formula  space group  theory  electron effective mass m<sub>e</sub>* along the b direction [m0]  electron effective mass m<sub>e</sub>* along the a direction [m0]  conduction-band effective mass normal to the (001) plane [m0]
lithium terbium dysprosium selenide (Li<sub>3</sub>TbDy<sub>2</sub>Se<sub>6</sub>)  C2/m, monoclinic  r2SCAN meta-GGA  0.41  0.41  0.54